Within r2SCAN, a Pt_Si-H_i pair in Si (elemental silicon) (charge +1, Cs symmetry) (remark: the structure may be metastable in r2SCAN; may depend on the cell's size and k-points) is found to have a bond length r(H–Pt) in the defect centre of 1.677 Å and a net spin magnetic moment of 0 Bohr magnetons.